According to PBE+D3(BJ), hexagonal ScNbSe4 (space group #187) (-2.4% biaxial strain in the (0001) plane) (remark: doubtful) has a strain energy per atom of 11.13 meV atom⁻¹.
At the DFT-PBE level, Mo2SiGe3 (space group Pm) (+3% biaxial strain in the (001) plane) shows a D(E) averaged from about 0.4 eV below to about 0.4 eV above E_F of 0.138 states/eV per atom.
At the DFT-PBE level, orthorhombic TiTaC2 (space group #25) shows a density of 9.286 g/cc, an average nearest-neighbor distance of 2.239 Å, an a-axis length of 2.813 Å, a lattice constant b of 3.047 Å, a unit cell dimension c of 5.277 Å and a ⟨d_NN⟩ (C site, 12-fold coordination) of 2.606 Å.
At the DFT-PBEsol level, orthorhombic HfZrTi2N4 (space group #47) (-1.2% biaxial strain in the (100) plane) shows an average volume per atom of 10.4 Å^3/atom.